formula & space group & case & method & remark & result \\
\hline
H/Si(100)-(2×1) (1 ML, one H per dimer atom) & - & F atom (in F4S, which has no bond to the surface; bonded to S; F-S 1.68 Å; one of 2 alike) of reacted SF6 (split into F4S (with no bond to the surface) and 2 × F (on Si)), adsorbed at a surface density of 0.85 × 10¹⁴ per cm² & r²SCAN ΔSCF on r²SCAN+rVV10 geometries & its lab check passed, but had no case like this; other products may be lower; less sure, as electrons probably drifted into a level that the hole pulls down & F 1s core-level binding energy (CLBE, from the surface's pre-adsorption vacuum level, aligned to one measured peak) 690.53 eV \\
clean Si-Co-Si trilayer-terminated CoSi$_2$(111) & - & surface Co atom (bonded to 7 Si, and to S of the adsorbate; 0.3 Å below the adsorbate-free surface's top heavy atom) beside intact adsorbed H2S, adsorbed at a surface density of 0.91 × 10¹⁴ per cm² & r²SCAN ΔSCF on r²SCAN+rVV10 geometries & its lab check passed, but had no case like this; at best metastable, as a reacted form is lower & ΔE$_B$(Co 2p3/2) relative to the substrate line -0.15 eV; initial-state contribution to the substrate-referenced cobalt 2p3/2 binding-energy shift 0.03 eV; ΔBE_final(Co 2p3/2) vs. substrate peak -0.18 eV \\
reaction Cu(dmap)2* → Cu(dmap)* + dmap* on Cu(111) & - & dmap: 1-dimethylamino-2-propoxide & RPBE//rev-vdW-DF2 & this method puts whole depositions too far uphill & ΔE$_{rxn}$ (species adsorbed separately) -0.17 eV \\
TiSi$_2$ & Fddd, orthorhombic & 0.2 at.% Ti-rich, lattice parameters ordered a < b < c & RPBE + transition-state theory with r²SCAN vibrations & the same calculation in r2SCAN missed its lab check on diffusion in compounds; leaves out a mechanism that could be faster; a lower path may exist & activation energy for net-transport (not tracer) diffusion of Si along the b axis at 300 °C 1.97 eV; log10 D_Si (cm²/s) at 100 °C, ∥ b, net transport, not tracer -28.2; log10 D_Si (cm²/s) at 300 °C, ∥ b, net transport, not tracer -18.9; log10 D_Si (cm²/s) at 400 °C, ∥ b, net transport, not tracer -16.3 \\
non-crystalline InGaZnO$_4$ formed by cooling at 270 kelvin per picosecond & - & Zn atom (neighbours O at 1.88, 1.96, 2.00 and 2.00 Å; nearest metal In at 3.07 Å; 2.68 Å from the defect) at interstitial H (charge 0; as H on metal; nearest metals Zn at 1.8 Å, Ga at 2.0 Å, Zn at 2.7 Å, In at 3.1 Å and Ga at 3.1 Å) & HSE06 on r²SCAN geometries & a learned potential made the glass; the structure isn't a minimum in HSE06; the isotropic part lacks core polarization; this form is never the stable one in HSE06 & ⁶⁷Zn isotropic hf coupling -7.3 MHz; smallest-magnitude principal component of the zinc-67 hyperfine interaction -7.2 MHz; ⁶⁷Zn HFC tensor principal value of intermediate magnitude -7.2 MHz; ⁶⁷Zn HFC tensor principal value of greatest magnitude -7.5 MHz \\
a-HfO$_2$ (6.7 OH/nm²) & - & MoO2Cl2 adsorbed on a full inhibitor layer of 3-hexyne (bound by hexyne + H* → C6H11*; 2.5 per nm²), lateral cell area: 1.19 nm² & HSE06-D3(BJ)//r²SCAN+rVV10 & not checked against measurements; one patch of a glass that a learned potential made & E$_{ads}$ of the molecule (negative = bound) -0.50 eV \\
hydrogenated amorphous silicon, with 10% H (modelled as H12Si108) & - & one HF molecule, at one cell's bottleneck, in a ring of 10 Si atoms, centred 2.08 Å from the nearest atom of the undisturbed glass, closest contact H to Si 2.29 Å & r²SCAN on r²SCAN+rVV10 geometries & not checked against measurements; a learned potential made the glass; for the intact gas, which may also react with the glass & permeation barrier (highest point on the lowest-barrier path through the glass, relative to the free gas) 3.46 eV; bottleneck energy of the easiest diffusion path through the glass, relative to the most stable site 3.68 eV \\
gaseous Zr(MeCp)2Me(OMe) & - & name: methoxo(methyl)bis(methylcyclopentadienyl)zirconium & ωB97M-V without VV10//ωB97X-D3(BJ) & - & μ 1.77 D \\
isolated Se⁰–Sr⁰ atom pair & - & zero of energy at infinitely separated atoms, lowest electronic state obtained & scalar-relativistic LDA & not checked against measurements & interaction energy at a separation of 2.2 Å -3.041 eV; interaction energy at a separation of 2.4 Å -3.953 eV \\
bare α-Al2O3(0001) & - & surface Al atom (bonded to 3 O, and to Cl of the adsorbate; 0.2 Å above the adsorbate-free surface's top heavy atom) beside intact adsorbed Cl2, coverage 0.73 per nm² & r²SCAN on r²SCAN+rVV10 geometries & at best metastable, as a reacted form is lower & atoms-in-molecules (AIM) charge on Al in the ground state 2.46 e; Bader charge of Al with the core hole (hole charge included) 2.88 e \\
a-Si$_3$N$_4$ with 4.3 NH$_2$/nm² and 4.3 NH/nm² & - & F atom (in F3Si; bonded to Si; one of 3 alike) of reacted SiF4 (split into F3Si (on N) and F (on Si)), adsorbed at a surface density of 0.86 × 10¹⁴ per cm² & PBEsol ΔSCF on r²SCAN+rVV10 geometries & not checked against measurements; one small patch, and a learned potential made the glass; the surface is metastable, as it has a lower form; other products may be lower & F 1s binding energy shift relative to F bonded to Si in gas-phase SiF$_4$ -3.41 eV \\
Na2Li5Sn4 & R-3m & r2SCAN structure & LAK + Boltzmann transport with a constant mean free path & the same calculation in r2SCAN missed its lab check; so anisotropic that a polycrystal's value can lie far from the mean; numerically unsure, as it hardly conducts in one direction & ordinary R$_H$ (B ∥ a, B → 0, 295 K) -2.97 ×10⁻¹⁰ m³/C; 295 K low-field ordinary Hall coefficient (B along c, electrons negative, holes positive) -5.49 ×10⁻¹⁰ m³/C; directional mean of the ordinary Hall coefficient for ω$_{cτ}$ ≪ 1 at 295 K (R$_H$ < 0 for electrons) -3.81 ×10⁻¹⁰ m³/C \\
a-In-Zn-O (cation ratio In:Zn = 1:3) & - & O vacancy (charge +2) & r2SCAN & not checked against measurements; a learned potential made the glass; without the cell's charged background, about 0.2 eV higher per unit of positive charge; with the core hole its sign may differ; some sites include a lasting rearrangement of the glass & initial-state O 1s binding energy shift (averaged over O atoms within 4 Å of the defect, relative to the same atoms in the defect-free structure, mean of 16 sites) 0.16 eV; initial-state O 1s binding energy shift (averaged over O atoms within 4 Å of the defect, relative to the same atoms in the defect-free structure, minimum of 16 sites) -0.05 eV; initial-state O 1s BE shift (avg. over O within 4 Å of the defect vs. same atoms without it, max. of 16 sites) 0.32 eV \\
cyclo[C(CH2CH3)CH2CH2CHCH] adsorbed on Al/Ni-terminated NiAl(110) & - & - & rev-vdW-DF2 & this method missed its lab check & formation energy (reference species: CH$_4$(g), H$_2$(g)) 6.02 eV \\
decomposition of surface-bound CF$_3$ to surface-bound CF$_2$ and fluorine adatom on Mo(110) & - & - & rev-vdW-DF2 & further bonds break past the saddle & TS C···F distance (bond cleavage) 1.76 angstrom; imaginary frequency of the transition state (magnitude, rigid slab) 302 cm-1; q$_{Bader}$(ads) at the TS -0.78 e; ZPE correction to the forward barrier -0.03 eV \\
Cu(acac)2 adsorbed on Al-terminated θ-CuAl2(001) precovered with 3.8 CH3 per nm² & - & 1.83 nm² cell, acac: acetylacetonate & RPBE//rev-vdW-DF2 & the same calculation in rev-vdW-DF2 missed its lab check on clean surfaces; the surface itself rearranges; it may split as it lands; the search may have missed a lower arrangement of the layer & energy of adsorption (negative = exothermic) -1.16 eV \\
reaction HMe-amd* → Me-amd* + H* on Ni(111) & - & HMe-amd: N,N'-dimethylacetamidine, Me-amd: N,N'-dimethylacetamidinate & harmonic transition-state theory on rev-vdW-DF2 & this method missed its lab check on barriers & log10(k$_f$/s⁻¹) at 200 °C 9.8; log10(k$_f$/s⁻¹) at 300 °C 10.7; log10(k$_f$/s⁻¹) at 400 °C 11.3; log10 of the reverse rate constant in s⁻¹ at 300 °C, per site at unit coverages 6.0; log10 of the reactive sticking probability at 300 °C 0.0 \\
unmodified ruthenium (0001) & - & ordered monolayer of the carboxylic acid C3H6O2 (R-COOH → RCOO* + ½ H2, R = ethyl), 4.54 molecules/nm², 2 per cell & rev-vdW-DF2 & this kind of calculation missed its lab check; such changes were mostly too negative & Φ$_{coated}$ − Φ$_{uncoated}$ -1.66 eV \\
the reaction SiH2Br* → SiHBr* + H* on Si-terminated TaSi2(10-12) & - & - & optB88-vdW//rev-vdW-DF2 & not checked against measurements; the surface itself rearranges & ΔE$_{rxn}$ (species adsorbed separately) -0.44 eV \\
dissociation of adsorbed cyclo[CH$_2$CH$_2$CH$_2$CH$_2$CH] into cyclo[CH$_2$CH$_2$CH$_2$CHCH]* and H* on Al/Sc-terminated Al$_3$Sc(111) & - & - & harmonic transition-state theory on rev-vdW-DF2 & this method missed its lab check on barriers & log10(k$_f$/s⁻¹) at 200 °C 7.9; log10(k$_f$/s⁻¹) at 300 °C 8.9; log10(k$_f$/s⁻¹) at 400 °C 9.5; log10 of the reverse rate constant in s⁻¹ at 300 °C, per site at unit coverages 8.0 \\
isolated Li⁰–F⁰ atom pair & - & lowest electronic state obtained, classical binary collision, repulsive part of the potential only, lithium on fluorine at rest, incident energy in the lab frame & scalar-relativistic r²SCAN & not checked against measurements & elastic stopping cross section at 137 eV 51.4 eV Å²; elastic stopping cross section at 410 eV 63.0 eV Å²; elastic stopping cross section at 1365 eV 72.1 eV Å²; elastic stopping cross section at 4096 eV 64.6 eV Å² \\
initial complex formed between ZnCl$_2$ and H$_2$O$_2$ in the gas phase before protolytic cleavage to Zn(OOH)Cl and HCl & - & singlet state & ωB97M-V//ωB97X-D3(BJ) & not checked against measurements & enthalpy at 298 K with respect to the infinitely separated reactants -57.0 kJ/mol \\
slab model of the tetragonal Hf$_{0.5}$Zr$_{0.5}$O$_2$ (101) surface (P42/nmc, free-standing, 6 cation layers) & - & indexed on a 3.6 × 3.6 × 5.2 Å cell, Hf and Zr in alternate planes, bare, doped with 2 Gd for Hf and 1 O vacancy per 45 Å² cell, dopants in the second cation layer & one-shot HSE06 on r²SCAN+rVV10 orbitals and geometries & not checked against measurements; the k-mesh can miss a band edge; 4f levels left out & ionisation potential of the dopant-side surface 6.71 eV; far-side ionization potential (IP) 7.89 eV; depth of the conduction band minimum below the vacuum level of the face near the dopants 1.54 eV; E$_{EA}$ at the face opposite the dopant side 2.72 eV; calculated E$_g$ (counting any surface states) 5.2 eV \\
gas-phase reaction CoCp(C2H4)2 → CoCp(C2H4) + C2H4 & - & - & a collision-limit estimate on PBE0-D3(BJ) & not checked against measurements; at the collision or kT/h limit & upper-limit estimate of log10(k$_∞$ / s⁻¹) at T = 200 °C 13.0; upper-limit estimate of log10(k$_∞$ / s⁻¹) at T = 300 °C 13.1; upper-limit estimate of log10(k$_∞$ / s⁻¹) at T = 400 °C 13.1 \\
Al(C$_2$H$_5$)$_2$(acac) adsorbed on Al/Rh-terminated RhAl(110) & - & acac: acetylacetonate & RPBE//rev-vdW-DF2 & the same calculation in rev-vdW-DF2 missed its lab check & energy of adsorption (negative = exothermic) 0.82 eV; formation energy referenced to solid Al and gas-phase CH$_4$, H$_2$O and H$_2$ 8.54 eV \\
gas-phase dissociative electron attachment e⁻ + AlCl(NMe3) → AlCl⁻ + NMe3 & - & - & CCSD(T)//ωB97X-D3(BJ) & not checked against measurements & 0 K thermochemical limit for the reaction 0.51 eV \\
gas-phase dissociative ionization e⁻ + Ni(CO)2(py) → Ni(CO)2 + pyridine⁺ + 2 e⁻ & - & py: pyridine & ωB97M-V//ωB97X-D3(BJ) & not checked against measurements & 0 K thermochemical limit for the reaction 10.12 eV \\
Hf$_3$Ni$_2$Si$_3$ & Cmcm, orthorhombic & r2SCAN-optimized geometry with lattice parameters a < b < c & r2SCAN & - & ballistic conductance per unit area across the (111) plane 0.349 ×10¹⁵ S/m² \\
the gas-phase ion-pair formation e⁻ + Al(CF3)3 → Al(CF3)2⁺ (rearranged) + CF3⁻ + e⁻ & - & - & ωB97M-V//ωB97X-D3(BJ) & not checked against measurements & 0 K thermochemical limit for the reaction 6.45 eV \\
La substituting for Hf paired with an O vacancy at the 180° domain wall on (100) in polar orthorhombic (Pca2₁) Hf$_{0.5}$Zr$_{0.5}$O$_2$ & - & with the tetragonal pattern reversed and the polar layers in register, cations ordered in planes that alternate along c, charge +1, defect at (0, 0, 0) and (0.25, -0.25, 0.25) of the non-polar parent's cell, 3-fold O site, one defect per 51 Å² of wall, wall moving with oxygen crossing the cation plane & r²SCAN+rVV10 & not checked against measurements; the defect changes its form as the wall passes; a layer can be half reversed, so the wall's places are only nominal; the defect's form is only metastable; the wall slides freely from some places; a well on the path isn't counted; uncorrected for its images' field, which can attract the wall & maximum cumulative energy rise as the domain wall passes the defect, easier direction 1.547 eV; overall energy barrier for the domain wall to pass the defect, harder direction 1.572 eV \\
Ti(0001) with 0.8 F per nm² on its terrace & - & etch step *Ti + *F → TiF(g) (the Ti is an adatom, and takes F from the terrace), 1.19 nm² cell & rev-vdW-DF2//r²SCAN+rVV10 & not checked against measurements; its electronic state is in doubt; r2SCAN+rVV10's magnetism here may be an artefact & surface reaction energy before product desorption 0.29 eV \\
Ag_5 cluster on the clean wurtzite ZnO(10$\bar{1}$0) surface & - & before reaction with the surface & rev-vdW-DF2 & the same calculation in r2SCAN+rVV10 missed its lab check; the heaped form may be barely stable, or a saddle & energy of the heaped or upright form less the flat-lying form 0.48 eV \\